Calculated properties

Al3Zr (space group #139), Al vacancy defect (VAl), D0_23 structure, Wyckoff multiplicity 4, site symmetry -4m2 by RPBE + dilute-defect thermodynamics (remark: the same calculation in r2SCAN missed its lab check on diffusion in compounds) -> E_f^eff (300 °C, stoichiometric) 1.87 eV, effective formation energy at 300 °C with 0.2 at.% excess Al 2.33 eV, effective formation energy at 300 °C with 0.2 at.% excess Zr 1.51 eV
Pt2Si (space group I4/mmm), interstitial Si, in an open site, not as a dumbbell, lowest such form found by r²SCAN + dilute-defect thermodynamics (remark: not checked against measurements) -> E_f^eff (300 °C, stoichiometric) 3.11 eV, effective formation energy at 300 °C with 0.2 at.% excess Pt 4.28 eV, effective formation energy at 300 °C with 0.2 at.% excess Si 1.18 eV
Al2La (space group #227), Al antisite on the La site (AlLa) by RPBE + dilute-defect thermodynamics (remark: not checked against measurements) -> E_f^eff (300 °C, stoichiometric) 1.55 eV, effective formation energy at 300 °C with 0.2 at.% excess Al 0.00 eV, effective formation energy at 300 °C with 0.2 at.% excess La 3.30 eV
Ni2Si (space group #62), Si antisite on the Ni site (SiNi), Wyckoff site of multiplicity 4 (.m.), energetically most favorable such form identified by RPBE + dilute-defect thermodynamics (remark: not checked against measurements) -> E_f^eff (300 °C, stoichiometric) 2.24 eV, effective formation energy at 300 °C with 0.2 at.% excess Ni 3.05 eV, effective formation energy at 300 °C with 0.2 at.% excess Si -0.15 eV